Simulation summary

MnO7RuS (P-3); r²SCAN+U+rVV10; theoretical Eg: 0.00 eV
S4Sm3 (2 1 1) (I-43d); DFT (r2SCAN); surface energy γ: 0.70 J m⁻²